B3LYP predicts that ordered Mo₀.₅W₀.₅S₀.₅Se₁.₅ (P3m1) has a calculated band gap of 1.66 eV.
DFT-PBE gives Ti₃Mo₃Al₂C₄ (P3m1) (+1% biaxial strain in the (10-10) plane) a density of states within about 0.4 eV of the Fermi level of 0.449 states/eV per atom, an energy relative to the unstrained cell of 2.910 meV/atom and a mean in-plane stress, positive in tension of 3.790 GPa.
PET-OMat-S (machine-learned potential) predicts that ordered Al₀.₇₅In₀.₂₅ (I4/mmm) has an energy of formation of 0.14 eV per atom.
MACE-MPA-0 (machine-learned potential) predicts that TiCrTe₂ (P-3m1) (remark: doubtful: it relaxed to a cell whose proportions differ from the given one's by over 8%) has a bulk modulus of 66 GPa.